When substitutional Cu on the Cd site (site 2 of 2) in CdZn<sub>3</sub>O<sub>4</sub> (Pm) (1 in every 4 substituted) is calculated with r²SCAN+D3(BJ)-ATM, the total spin magnetic moment of the cell is 1 Bohr magnetons and the highest spin magnetic moment among all atomic sites is 0.654 Bohr magnetons.
We ran HISS on PtCo<sub>3</sub>Rh<sub>2</sub>Al<sub>6</sub> (Amm2) and found that its computed bandgap is 0.00 eV.
When a (110)-oriented PdAu<sub>2</sub>Sn<sub>4</sub> surface (C2/m) (7.8 Å slab) is calculated with DFT-HSE06 (remark: doubtful: it includes the strain energy of another functional's geometry), the surface energy is 0.68 J/m2.
We ran DFT-r2SCAN on MgIn3Ga2O8 (Imm2) and found that its mean bond length at the In site for 4-fold coordination is 2.166 Å.
We ran DFT-r2SCAN on a neutral Fe-on-Al antisite in La<sub>2</sub>FeAlO<sub>6</sub> (R-3) (40-atom supercell) (remark: not the ground state) and found that its total spin magnetic moment of the cell is 25 Bohr magnetons and its highest spin magnetic moment among all atomic sites is 4.059 Bohr magnetons.
We ran DFT-r2SCAN on a (100)-oriented Co<sub>2</sub>Pd<sub>6</sub>Ni surface (Fmmm) (5.7 Å slab) and found that its net magnetic moment μ is 0.78 μB per atom.
We ran HISS on Be<sub>2</sub>Zn<sub>3</sub>SSe<sub>4</sub> (I-4m2) and found that its computed width of the largest electronic gap close to E<sub>F</sub> is 3.442 eV and its computed highest occupied to lowest unoccupied eigenvalue gap is 3.442 eV.
We ran DFT-r2SCAN on a neutral Ga-on-Ag antisite in Ag<sub>2</sub>Ga<sub>3</sub>Al<sub>6</sub> (R-3m) (44-site supercell, all Δμ = 0 relative to the elemental phases) and found that its ΔE<sub>f</sub> is 0.31 eV.